DFT results

With r2SCAN meta-GGA, we obtain for NbRhSb (space group F-43m) an unscreened Drude plasma energy of 2.70 eV, a lowest volume plasmon energy Ep of 15.14 eV, an opaque-surface solar absorptance α_sol of 56 %, a daylight transmittance of a 10 nm film of 25 % and an average interband contribution to Im(ε) in the 800–2500 nm range of 13.

With r2SCAN+rVV10 shifted to the HSE06 gap, we obtain for Se₄SnZn₂ (space group P-42m) a long-wavelength refractive index of 2.68, an ε∞ of 7.19, a 589 nm refractive index of 2.92, an optical birefringence (λ → ∞) of 0.056, a birefringence Δn at 589 nm of 0.134 and a photon energy hν at the 1 per micron onset of direct absorption of 1.52 eV.

With r2SCAN meta-GGA, we obtain for the 119Sn nuclear gamma resonance (NGR) spectrum of LaNi₄Sn₁₂ (space group Im-3) an isomeric shift of Sn referred to CaSnO₃ or SnO₂ of 2.21 mm/s, a ΔEQ(Sn) of -1.24 mm/s, an electric field gradient Vzz at Sn of 13.3 ×10²¹ V/m² and an asymmetry parameter of the electric field gradient at Sn of 0.90.

With r2SCAN+U, we obtain for AgCo₂F₈Ni (space group Cmmm) an effective mass of holes in the a direction of 1.9 m₀ and a hole effective mass along the c axis of 16 m₀.

Calculations on Ni(UO₂)₂(PO₄)₂·12H₂O (space group P-1) with r2SCAN+U+rVV10 shifted to the HSE06 gap yield a long-wavelength refractive index of 1.59, an ε∞ of 2.52, a 589 nm refractive index of 1.61, an optical birefringence (λ → ∞) of 0.085, a birefringence Δn at 589 nm of 0.082 and an Abbe number (νd) of 49.

Calculations on Y2RhAu (space group P4/mmm) with r2SCAN meta-GGA yield a bandwidth of hyperbolic dispersion of 0.00 eV and an average interband contribution to Im(ε) in the 800–2500 nm range of 14.

Calculations on O₂₄VZr₁₁ (space group P1) with r2SCAN+U yield an effective density of states in the valence band at 300 K of 7.9e+20 cm⁻³, an E(VB) − E(VB−1) in the spin channel of the valence-band maximum of 0.99 eV and an E_VBM − E_VBM(opposite spin) of 1.08 eV.

Calculations on LiRbSe₃Th (space group Cmcm) with r2SCAN meta-GGA yield an Eg (r2SCAN, no SOC) of 2.84 eV.

Calculations on Cd₃MgTe₄ (space group P-43m) with r2SCAN+rVV10 shifted to the HSE06 gap yield an α at 589 nm (direct transitions only) of 2.1 per μm and an ideal solar cell efficiency for a 0.5 μm thick absorber with direct absorption only of 21.5 %.

Calculations on CrLaMoO₆ (space group P-31c) with r2SCAN+U shifted to the HSE06 gap yield a refractive index at 589 nm (E ⊥ c) of 2.41 and a refractive index along the c axis at 589 nm of 2.27.

Calculations on Br₂Te₂Zr (space group C2/m) with r2SCAN+rVV10 yield a CB effective mass mn* within the layers of 0.31 m₀, an n-type DOS effective mass of 1.2 m₀, a 300 K effective density of conduction-band states NC of 3.3e+19 cm⁻³, a spacing of the two lowest CBs of 0.53 eV, a hole effective mass of 0.92 m₀ and a hole eff. mass (in-plane) of 1.6 m₀.

With r2SCAN meta-GGA, we obtain for Mg₃Sn₄Sr₂Zn (space group P-4m2) an atomic volume of 27.0 Å³/atom.